Calculated properties

crystal & symmetry & theory & mass per unit volume [g/cc] & E_hull (compound itself excluded from the hull) [meV/atom] & cohesive energy [eV per atom] \\
\hline
Ba6OSSn2 & No. 14 & r2SCAN & 4.94 & 42 & 3.94 \\